Calculated properties

ZnCdSeTe (Pm), biaxial ε∥ = -2%, (001) plane; HSE06@PBE; calculated minimum direct band gap: 1.345 eV
Ta3WN4 (Imm2), +2% biaxial strain in the (010) plane, other dimensions held; DFT-PBEsol; electronic density of states near the Fermi level (within about 0.2 eV): 0.293 states/eV per atom; energy difference ΔE with respect to the unstrained lattice: 21.62 meV per atom; mean in-plane stress σ∥ (positive = tensile): 15.91 GPa
NbTaLi2O6 (R3), under biaxial strain of +4.5% in the (0001) plane, other dimensions fixed; PET-OMAD-S (machine-learned potential); energy difference ΔE with respect to the unstrained lattice: 42.03 meV per atom; mean in-plane stress σ∥ (positive = tensile): 12.34 GPa
Au3Co3Ru2 (P4mm); DFT-PBEsol; cell parameter a: 3.864 Å; length of lattice vector c: 7.392 Å; ρ_calc: 14.59 g/cm^3; mean nearest-neighbour (NN) spacing: 2.556 Å; d_min(Co–first shell): 2.457 Å; distance from cobalt to the furthest atom in its first coordination sphere: 2.776 Å